According to SOGGA, Ge7C (Pm, #6) has a N(E) within ~0.4 eV of EF of 0.129 states/eV per atom. At the GGA-PBEsol level, antimony incorporated on the nickel sublattice in Ni2In3 (P-3m1, #164) (1 in 12) shows a N(E) within ~0.4 eV of EF of 0.312 states/eV per atom. At the GGA-PBEsol level, neutral hafnium on the yttrium site in YHf2N3 (Immm, #71) (30-atom cell) shows a N(E) within ~0.4 eV of EF of 0.269 states/eV per atom. At the GGA-PBEsol level, Sb substituting for Ge (next to 5 Ge, 2 Nb and 3 Ti) in TiNb2Ge6 (C222) (1 in 24) shows a N(E) within ~0.4 eV of EF of 0.351 states/eV per atom. At the HSE03 level, neutral oxygen in an interstitial position in Zr7TaC4N4 (Pm, #6) (32-atom cell) shows a N(E) within ~0.4 eV of EF of 0.223 states/eV per atom. At the r²SCAN level, Hf3Ti2Pt3 (P63/mcm) shows a N(E) within ~0.4 eV of EF of 0.803 states/eV per atom. At the r²SCAN+SOC level, the neutral aluminum vacancy (site 4 of 5) in Ba2Al7Ge (P-4m2, #115) (40-atom cell) shows a N(E) within ~0.4 eV of EF of 0.297 states/eV per atom. According to BLYP, Ti6PdIn (Pm-3, #200) has a N(E) within ~0.4 eV of EF of 1.339 states/eV per atom. According to GGA-PBEsol, the neutral tantalum vacancy in Hf3TaC2N2 (Cmmm, #65) (32-atom cell) has a N(E) within ~0.4 eV of EF of 0.204 states/eV per atom. According to OFR2, Au2AgIn2Sn (P-4m2, #115) has a N(E) within ~0.4 eV of EF of 0.357 states/eV per atom. According to r²SCAN, gallium incorporated on the zinc sublattice in ZnAl3 (C2/m, #12) (1 in 9) has a N(E) within ~0.4 eV of EF of 0.344 states/eV per atom. At the HSE level, the neutral arsenic vacancy (4-fold site) in Y2Ni4CuAs3 (P-4m2, #115) (30-atom cell) (remark: doubtful: the average over energy may be far from the value at the Fermi level itself, and can even change the other way) shows a N(E) within ~0.4 eV of EF of 0.392 states/eV per atom. At the r²SCAN level, the neutral titanium vacancy (site 2 of 2) in Ti4ZnInO2 (P-6m2, #187) (32-atom cell) shows a N(E) within ~0.4 eV of EF of 0.595 states/eV per atom. At the SOGGA level, germanium incorporated on the gallium sublattice in Ca3Cu7Ga2 (C2/m, #12) (1 in 6) shows a N(E) within ~0.4 eV of EF of 0.465 states/eV per atom. At the r²SCAN+SOC level, the neutral palladium vacancy (next to 8 Pd and 4 Pt) in Pt2Pd3 (I4/mmm, #139) (25-atom cell) shows a N(E) within ~0.4 eV of EF of 1.446 states/eV per atom. At the r²SCAN level, nitrogen incorporated on the carbon sublattice (next to 6 W) in NbW2C3 (P-6m2, #187) (1 in 12) shows a N(E) within ~0.4 eV of EF of 0.295 states/eV per atom. At the GGA-PBEsol level, the neutral scandium vacancy (14-fold site) in Sc3CoCu2 (Cmmm, #65) (24-atom cell) shows a N(E) within ~0.4 eV of EF of 0.786 states/eV per atom, a total spin magnetic moment of the cell of 0.000 μB and a largest on-site spin moment of 0.000 μB. At the SCAN+rVV10 level, 2H-niobium(IV) sulfide (P6_3/mmc, #194) shows a N(E) within ~0.4 eV of EF of 0.690 states/eV per atom. According to r²SCAN+SOC, Cs2Mo3As3 (P-6m2, #187) has a N(E) within ~0.4 eV of EF of 0.509 states/eV per atom. At the r²SCAN level, neutral nitrogen in an interstitial position in Sc4GeSe3 (I4/mmm, #139) (32-atom cell) shows a N(E) within ~0.4 eV of EF of 0.363 states/eV per atom. According to HSE, manganese incorporated on the aluminum sublattice (site 1 of 2) in Al4Zr2C5 (R-3m, #166) (1 in 12) has a N(E) within ~0.4 eV of EF of 0.084 states/eV per atom, a spin polarization near the Fermi level of 28.49 %, a total spin magnetic moment of the cell of 2.175 μB and a largest on-site spin moment of 2.223 μB. According to GGA-PBEsol, the neutral carbon vacancy (site 1 of 2) in HfTi7C2N2 (Pmm2, #25) (36-atom cell) has a N(E) within ~0.4 eV of EF of 0.651 states/eV per atom. At the GGA-PBEsol level, neutral germanium on the copper site (site 3 of 4) in Cu9Zn2Ge (P4/mmm, #123) (48-atom cell) shows a N(E) within ~0.4 eV of EF of 0.282 states/eV per atom. According to rVV10, W2V2S5Te3 (P3m1, #156) has a N(E) within ~0.4 eV of EF of 0.387 states/eV per atom, a spin polarization near the Fermi level of -21.96 % and a largest on-site spin moment of 0.808 μB. At the rev-vdW-DF2 level, Pt4Pd3Al (I4/mmm, #139) shows a N(E) within ~0.4 eV of EF of 0.938 states/eV per atom. According to GGA-PBEsol, zinc incorporated on the aluminum sublattice in CaAuAl2 (Cmcm, #63) (1 in 16) has a N(E) within ~0.4 eV of EF of 0.348 states/eV per atom. According to HSE, iron incorporated on the platinum sublattice (13-fold site) in Pt2PdGe (Fmmm, #69) (1 in 16) has a N(E) within ~0.4 eV of EF of 0.247 states/eV per atom, a spin polarization near the Fermi level of -13.40 %, a total spin magnetic moment of the cell of 3.319 μB and a largest on-site spin moment of 3.425 μB. According to GGA-PBEsol, cesium incorporated on the barium sublattice in BaRh2Zn2 (I4/mmm, #139) (1 in 5) has a N(E) within ~0.4 eV of EF of 0.596 states/eV per atom. According to r²SCAN, YMgZn11 (C2/m, #12) (middle pair) has a N(E) within ~0.4 eV of EF of 0.223 states/eV per atom and a pair interaction energy E_int (negative values indicate attraction) of -0.040 eV. According to HSE, PtAuCu6 (P4/mmm, #123) has a N(E) within ~0.4 eV of EF of 0.177 states/eV per atom. According to HSE, the neutral yttrium vacancy (20-fold site) in Y3Ir7B2 (C2/m, #12) (36-atom cell) has a N(E) within ~0.4 eV of EF of 0.590 states/eV per atom. At the HSE level, HfZrSbAs (P63mc) shows a N(E) within ~0.4 eV of EF of 0.233 states/eV per atom.